DFT results

Within r2SCAN+rVV10, glassy Al0.64La0.18Y0.18O1.5 (remark: a learned potential made the glass) is found to have a density of 4.27 g/cm^3.
a-Fe0.62B0.19Co0.19 was studied in DFT-r2SCAN (remark: a learned potential made the glass), where its density equals 7.576 g/cm^3, its average number of nearest neighbors per atom equals 12.32, its mean nearest-neighbour bond distance equals 2.469 Å and its energy of formation ΔE_f equals 0.018 eV atom⁻¹.